DFT results

Ag₃PO₄ (space group R3c) was studied in r2SCAN, where its optical absorption threshold at 10 per micron equals 3.769 eV, its R(589 nm) equals 12.65 %, its index of refraction at 589 nm equals 2.099, its extinction coefficient at 589 nm equals 0.087, its index of refraction at 193 nm equals 2.010 and its extinction coefficient at 193 nm equals 0.906. Experimentally, Ag3PO4 (cubic H2_1, P-43n) has a refractive index of 1.975 (at 589 nm).

Substitutional Ba on the Rb site in RbK₄CuO₂Se (space group P4/mmm) (1 in 4) was studied in PBEsol+U (remark: doubtful: the moment doesn't fit the electron count, so bands are partly filled on this k-mesh), where its net spin magnetization integrated over the cell equals 0.750 μ_B and its largest local magnetic moment (spin contribution) equals 0.039 μ_B.

Within MS1, the Ir-Cu-Al compound IrCuAl (space group I4mm) is found to have an average DOS within approximately ±0.4 eV of the Fermi level of 0.352 states/eV per atom.

A neutral vacant S site (site 2 of 4) in a sheet of SnPt₃S₈ (tin platinum sulfide) (36-atom cell) was studied in PBEsol (remark: doubtful), where its electron affinity χ equals 5.19 eV.

Within PET-OMat-S (machine-learned potential), substitutional As on the P site in skutterudite IrP₃ (space group Im3̄) (1 in 24) is found to have a substitutional energy of 0.55 eV.

In₃Ga₃As₂Sb₄ (space group P3m1) was studied in r2SCAN, where its calculated E_LUMO − E_HOMO equals 0.000 eV.

Within evGW0@PBEsol, a sheet of PbZnSe2 (space group P63mc) (1 layer) is found to have a calculated minimum vertical band gap of 1.852 eV.

the Pd-Au compound Pd₇Au₂ (space group C2/m) was studied in optPBE-vdW, where its V/N equals 16.1 Å³ per atom.

Within r2SCAN+rVV10, substitutional Ta on the Fe site in L12 Ni₃Fe (space group Pm3̄m) (1 in 8) is found to have an average DOS within approximately ±0.4 eV of the Fermi level of 0.586 states/eV per atom, a spin polarization near EF of -53.92 %, a net spin magnetization integrated over the cell of 37.69 μ_B and a largest local magnetic moment (spin contribution) of 3.298 μ_B.

Within HSE06, LaAuS₂ (lanthanum gold sulfide) (space group R3̄m) is found to have a calculated widest DOS gap near the Fermi level EF of 3.326 eV and a calculated E_LUMO − E_HOMO of 3.326 eV.

Within HSE03, the (110) surface plane of Cs₂GeBr₆ (space group Fm3̄m) (11.3 Å film) is found to have a calculated band gap of 2.03 eV.

Within WC, a neutral Sc-on-Ru antisite defect in Sc-Ru-Al compound Sc₃RuAl₂ (space group P4/mmm) (24-atom cell, from the pure elements) (remark: doubtful: it includes the strain energy of another functional's geometry) is found to have an energy of formation of 2.21 eV.

Within r2SCAN, PdAu2In (space group I-4m2) is found to have an average DOS within approximately ±0.4 eV of the Fermi level of 0.329 states/eV per atom.

The (112̄0) surface plane of SrPtTeO₆ (space group P312) (10.5 Å film) was studied in HISS, where its calculated band gap equals 3.06 eV.

Within HSE06, the (001) surface plane of NaSO₄ (space group P1̄) (11.5 Å film) is found to have an electron affinity χ of 1.77 eV.

Within r2SCAN, the (001) surface plane of LuBiO₄ (lutetium bismuth oxide) (space group P2/c) (8.1 Å film) is found to have an ionisation energy of 7.66 eV.